Simulation summary

Formula; Symmetry; Theory; μ_0M [T]
Am2BeSi2O7; P-421m, no. 113; r²SCAN; 1.08